Compound  Space group  System  Theory  Remark  Result  observed
mitrofanovite Pt3Te4  -  -  r2SCAN+rVV10  -  density 10.97 g/cm³; energy above competing phases -6 meV/atom; cohesive energy 4.46 eV/atom; states at Fermi level 0.29 per eV per atom  -
lithium nickel tantalum oxide (Li10Ni9Ta4O24)  P1  -  HSE06 hybrid DFT  -  calculated band gap 5.01 eV  -
Cl2O10U  P-1  -  r2SCAN+rVV10  -  bulk modulus 25 GPa  -
copper magnesium aluminum telluride (CuMg3AlTe5)  P21  (001) face  r2SCAN+rVV10  -  surface energy 0.43 J/m²  -
MgZn2Be3Te6  C2  -  r2SCAN+rVV10  -  shear modulus 29 GPa; Young's modulus 73 GPa  -
Sr2HfGeO6  I4/m  -  r2SCAN meta-GGA  -  calculated least direct gap 5.30 eV  -
Ag23As7HgO32S  P1  -  HSE06 hybrid DFT  -  formation energy -0.68 eV per atom  -
aluminum telluride (Al2Te3)  P61  (11-29) face  r2SCAN+rVV10  -  surface energy 0.52 J/m²  -
barium lanthanum nickel oxide (BaLa2NiO5)  P-421m  -  r2SCAN+U  -  shear modulus 41 GPa; Young's modulus 108 GPa  -
barium bismuth indium oxide (Ba2BiInO6)  C2/m  -  HSE06 hybrid DFT  -  calculated least direct gap 1.30 eV; calculated band gap with spin-orbit coupling 1.31 eV  -
t-FeLiO2  Pna21  -  a learned potential, on slabs that it relaxed and DFT didn't  -  mean surface energy of the equilibrium shape, from slabs that a learned potential relaxed and DFT didn't 1.46 J/m²; share of the equilibrium shape on its main form of face, from slabs that a learned potential relaxed and DFT didn't 17 %; flatness of the equilibrium shape, from slabs that a learned potential relaxed and DFT didn't 1.09; elongation of the equilibrium shape, from slabs that a learned potential relaxed and DFT didn't 1.01; sphericity of the equilibrium shape, from slabs that a learned potential relaxed and DFT didn't 0.96  -
Ir2Si  Pnma  -  r2SCAN meta-GGA  -  energy of the cheapest swap of two unlike atoms 2.53 eV  -
cesium hafnium rhenium nitride (CsHfReN4)  R-3m  -  HSE06 hybrid DFT  -  calculated band gap 2.85 eV  -
Li2O13Si6  P21/c  -  r2SCAN meta-GGA  -  mean surface energy of the equilibrium shape 0.47 J/m²; share of the equilibrium shape on its main form of face 81 %; flatness of the equilibrium shape 7.4; elongation of the equilibrium shape 1.13  -
GeO8Zr3  I-42m  vacancy on the O sublattice  the study of a defect in DD-RSH-CAM (on r2SCAN's structures)  -  defect's donor level by DD-RSH-CAM, below the conduction-band bottom 2.94 eV; defect's acceptor level by DD-RSH-CAM, above the valence-band top 5.85 eV; defect's deepest level by DD-RSH-CAM, from the nearer band edge 2.94 eV  -
iron rhodium boride (Fe15Rh8B6)  Fm-3m  (111) face, slab: large  RPBE  -  adsorption energy of O by RPBE -0.50 eV  -
strontium calcium zirconium oxide (Sr3CaZrO6)  R-3c  -  r2SCAN meta-GGA  -  volume 15.3 Å³ per atom  -
lead oxide (Pb5O8)  R-3m  -  HSE06 hybrid DFT  -  volume 19.8 Å³ per atom  -
AsH7Li2N2  P1  -  vdW-DF3-opt2  -  magnetic moment 0.00 μB per atom  -
copper magnesium zinc telluride (Cu2Mg10Zn13Te24)  Pm  -  r2SCAN meta-GGA  -  calculated band gap 1.69 eV  -
FLi5O12V4  P21/c  -  r2SCAN+rVV10  -  density 3.31 g/cm³; energy above competing phases 50 meV/atom; cohesive energy 5.43 eV/atom  -
CsMgI3  P63/mmc  (21-30) surface  r2SCAN+rVV10  perhaps lowered by a distortion  surface energy 0.19 J/m²  -
zirconium oxide (ZrO2)  P-3m1  -  HSE06 hybrid DFT  -  calculated band gap 5.53 eV  ZrO2 (phase not stated): band gap 5.8 eV (indirect)
CrO24Sr7Ta4V4  Cmm2  -  r2SCAN+U  -  shear modulus 72 GPa; Young's modulus 189 GPa  -
zirconium tantalum carbide (Zr3Ta8C7)  P-3m1  -  r2SCAN meta-GGA  -  shear modulus 163 GPa; Young's modulus 404 GPa  -
hafnium nitride (Hf11N15)  C2/m  -  r2SCAN meta-GGA  -  shear modulus 118 GPa; Young's modulus 296 GPa  -
kappa-phase GeHf9Mo4  -  (10-11) face  r2SCAN meta-GGA  -  work function 3.84 eV  -
DyAu2Al2  P4/nmm  -  r2SCAN meta-GGA  -  density 10.47 g/cm³; energy above competing phases -23 meV/atom; states at Fermi level 0.40 per eV per atom  -
LuSc7RuPd5CuAu  P4/nmm  -  r2SCAN meta-GGA  -  shear modulus 43 GPa; Young's modulus 114 GPa  -
nickel zirconium antimonide (Ni2ZrSb)  P63/mmc  compare: mixture  GGA-PBEsol  -  volume in PBEsol 15.50 Å³ per atom; formation energy in PBEsol -0.616 eV per atom  -
niobium thallium telluride (Nb5Tl2Te2)  P4/mmm  -  r2SCAN+rVV10  -  magnetic moment 0.00 μB per atom  -
Al4LiMgO16V6  C2221  -  r2SCAN meta-GGA  -  density 4.23 g/cm³; energy above competing phases 25 meV/atom; cohesive energy 6.13 eV/atom  -